Q: What does r2SCAN give for tetragonal Fe11Os5 in P4/mmm, #123?
A: The maximum atomic magnetic moment μ_max is 3.04 μ_B, the saturation magnetisation μ_0M_s is 1.90 T, the absolute spin polarisation at the Fermi level is 18 % and the energy change from FM to the most stable non-FM ordering is 27 meV per magnetic atom.

Q: What does r2SCAN0 give for triclinic CrHf7O16 in P1, #1 (remark: the magnetic order is undecided)?
A: The maximum atomic magnetic moment μ_max is 1.69 μ_B, the saturation magnetisation μ_0M_s is 0.09 T and the energy change from FM to the most stable non-FM ordering is 0.0 meV per magnetic atom.

Q: What does r2SCAN give for Th6Mn23-type Y6Fe23?
A: The maximum atomic magnetic moment μ_max is 2.87 μ_B, the saturation magnetisation μ_0M_s is 1.43 T, the absolute spin polarisation at the Fermi level is 9 % and the energy change from FM to the most stable non-FM ordering is 49 meV per magnetic atom.
In experiments on Y6Fe23 (Fm-3m), the saturation moment per atom is 1.3 μB.

Q: What does r2SCAN+rVV10 give for BiMg2FeO6 in R3?
A: The maximum atomic magnetic moment μ_max is 3.84 μ_B, the saturation magnetisation μ_0M_s is 0.00 T and the energy change from FM to the most stable non-FM ordering is -26 meV per magnetic atom.

Q: What does r2SCAN give for L12 MnZn3?
A: The maximum atomic magnetic moment μ_max is 3.56 μ_B, the saturation magnetisation μ_0M_s is 0.00 T, the absolute spin polarisation at the Fermi level is 0.00 % and the energy change from FM to the most stable non-FM ordering is -39 meV per magnetic atom.
When MnZn3 (α) is measured, the ordered moment is 2.5 μB (for Mn, neutron diffraction).

Task: estimate the r2SCAN+rVV10 result for hexagonal ordered Ta0.25Nb0.75Te2 in P-6m2, #187 (remark: the magnetic order is undecided).
Answer: maximum atomic magnetic moment μ_max 0.59 μ_B, saturation magnetisation μ_0M_s 0.00 T, absolute spin polarisation at the Fermi level 5 % and energy change from FM to the most stable non-FM ordering 0.0 meV per magnetic atom

Q: What does r2SCANh give for monoclinic La7InAl7ZrO24 in Cm, #8?
A: The maximum atomic magnetic moment μ_max is 0.35 μ_B, the saturation magnetisation μ_0M_s is 0.00 T and the energy change from FM to the most stable non-FM ordering is -1 meV per magnetic atom.

Q: What does r2SCAN give for orthorhombic Ac2RuO6 in P212121, #19?
A: The maximum atomic magnetic moment μ_max is 0.95 μ_B, the saturation magnetisation μ_0M_s is 0.00 T and the energy change from FM to the most stable non-FM ordering is -6 meV per magnetic atom.

Task: estimate the r2SCAN+rVV10 result for Ag3InCl8 in C2/m (remark: the magnetic order is undecided).
Answer: maximum atomic magnetic moment μ_max 0.28 μ_B, saturation magnetisation μ_0M_s 0.08 T, absolute spin polarisation at the Fermi level 99 % and energy change from FM to the most stable non-FM ordering 0.0 meV per magnetic atom

Task: estimate the r2SCAN+rVV10 result for tetragonal TiIn in P4/mmm, #123.
Answer: maximum atomic magnetic moment μ_max 0.73 μ_B, saturation magnetisation μ_0M_s 0.00 T, absolute spin polarisation at the Fermi level 0.00 % and energy change from FM to the most stable non-FM ordering -10 meV per magnetic atom

Task: estimate the r2SCAN result for Tm2V3Ge4 in Pnma (remark: 4f moments left out).
Answer: maximum atomic magnetic moment μ_max 1.39 μ_B, saturation magnetisation μ_0M_s 0.08 T, absolute spin polarisation at the Fermi level 33 % and energy change from FM to the most stable non-FM ordering -44 meV per magnetic atom

Q: What does r2SCAN give for L12 NiPt3?
A: The maximum atomic magnetic moment μ_max is 1.09 μ_B, the saturation magnetisation μ_0M_s is 0.00 T, the absolute spin polarisation at the Fermi level is 0.00 % and the energy change from FM to the most stable non-FM ordering is -23 meV per magnetic atom.